With rev-vdW-DF2, we obtain for the band of the Si-O stretch of OH bonded to Si (mixed with the bend of OH bonded to Si; motion of the slab's own bonds; the lower in wavenumber of 2 such; 2 modes per cell) at the reacting site before the step O-SiMe3* + ZrCp(NMe2)3 → O-Zr(C5H5)(NMe2)2* + SiMe3(NMe2) (earlier: SiMe3(NMe2) binds at O-H and loses NMe2 as HNMe2) on SiO$_{2}$(101) (α-cristobalite, 4.9 single silanols/nm²) (cell area 1.6 nm²) a mean length of the bonds involved in the stretch of 1.645 angstrom.